DFT results

| Crystal | Case | measured | Theory | Calculated band gap [eV] |
|---|---|---|---|---|
| CuAu-ordered InGaSb2 | ε_[100] = -2.4%, uniaxial | unstrained Ga0.5In0.5Sb (alloy, F-43m): band gap = 0.34 eV | MS2 | 0.0 |